DFT results

β-Si$_{3}$N$_{4}$ (space group P6$_{3}$/m), native Si interstitial ($\mathrm{Si_{i}}$), total magnetic moment 1 μB for q = -1 and 0 μB for q = -2 by r²SCAN (remark: such values missed their lab check) => FWHM at 0 K of the luminescence from hole capture by a centre of charge -2 0.52 eV